At the r2SCAN meta-GGA level, neutral V_Pt in PtSTe [P3m1] (27-atom supercell, referenced to the pure elements) (remark: doubtful: it includes the strain energy of another functional's geometry) shows an E_form of 1.96 eV.
According to DFT-LDA, neutral Al_Ti (site 3 of 3) in Ti3WAl8 [Amm2] (36-atom supercell, referenced to the pure elements) (remark: doubtful: it includes the strain energy of another functional's geometry) has an E_form of 1.46 eV.
At the DFT (PBE) level, a neutral Ga interstitial in Ga3PSb2 [P3m1] (24-atom cell, from the pure elements) (remark: doubtful: it includes the strain energy of another functional's geometry) shows an E_form of 1.95 eV.
According to optB88-vdW, a neutral Al vacancy (site 6 of 6) in Ti2TaNbAl12 [Pmmm] (32-atom cell, from the pure elements) (remark: doubtful: it includes the strain energy of another functional's geometry) has an E_form of 2.53 eV.
According to SevenNet-l3i5 (machine-learned potential), neutral V_Pd (site 2 of 3) in Y3Pd4 [R-3] (supercell size: 28 atoms, chemical potential limit: Pd-rich) has an E_form of 1.51 eV.
At the DFT (PBEsol) level, neutral V_Zn (next to 3 S and 1 Te) in Zn2STe [P3m1] (36-atom supercell, referenced to the pure elements) (remark: doubtful) shows an E_form of 1.67 eV.
At the SevenNet-0 (machine-learned potential) level, neutral V_Si in sinoite (disilicon dinitride oxide) (30-atom supercell, referenced to the pure elements) shows an E_form of 12.65 eV.
According to DFT (PBEsol), neutral Cr_Cu in copper chromium disulfide [R3m] (28-atom supercell, referenced to the pure elements) has an E_form of 0.74 eV.